Computed values

1. PbTiGeO5 [#15]: r2SCAN me* 1.21 m0
2. Mg2MoO5 [#63], at 15 GPa: PBEsol me* 1.19 m0
3. Y3Cu3SeS5 [#157]: HSE06 me* 0.83 m0
4. Cd4ZnS5 [#160]: PBEsol me* 0.12 m0
5. Mg2MnBr6 [#148]: r2SCAN+rVV10 (remark: doubtful) me* 2.49 m0
6. Mg3ZnPb2S4Se2 [P1], +1.5% biaxial strain in the (001) plane: PBEsol me* 0.59 m0
7. lanthanum zirconate [#12], -1.5% biaxial strain in the (001) plane: PBEsol me* 0.54 m0
8. C2N2S2Se [#62], +1.2% biaxial strain in the (001) plane: r2SCAN+D3(BJ)-ATM me* 0.80 m0
9. C7H4F2Se [#11], at 1 GPa: r2SCAN+D4 me* 1.27 m0
10. Li2SrGeSe4 [I-42m], at 1 GPa: SCAN me* 0.38 m0
11. BaNa2GeSSe3 [#8], +1% biaxial strain in the (001) plane: HSE06 me* 0.46 m0
12. Mg2Pd2TeSeO12 [#5]: HSE06 me* 1.81 m0
13. Sn2SeTe, 2D form: LDA me* 0.08 m0
14. digallium pentatelluride [#15]: r2SCAN+rVV10 me* 0.31 m0
15. C5H12N2S [#14], at 2 GPa: HSE06+D3(BJ) (remark: doubtful) me* 3.45 m0
16. C2HCl5 [Pnma], at 0.5 GPa: rVV10 me* 2.14 m0
17. orthorhombic zinc silicon nitride: r2SCAN me* 0.34 m0
18. Cd2Zn4S2TeSe3 [#8], +2% uniaxial strain along [001]: r2SCAN me* 0.13 m0
19. Al7P6Sb [#8], at 2 GPa: TASK (remark: doubtful) me* 0.31 m0
20. Mg2SnZnO4 [P2/m], at 4 GPa: SCAN me* 0.45 m0
21. LiAs3O8 [C2/m], +3% biaxial strain in the (001) plane, other dimensions held: r2SCAN me* 0.52 m0
22. Bi2Se3 [P31c]: r2SCAN me* 0.25 m0 [measured: Bi2Se3 (R-3m): electron mass 0.16 m_e (density-of-states, from transport, extrapolated to band edge)]
23. Sc3Ga2Al3P8 [Cmm2]: PBEsol me* 0.35 m0
24. AgTaO3 [C2/m], at 6 GPa: SCAN me* 0.51 m0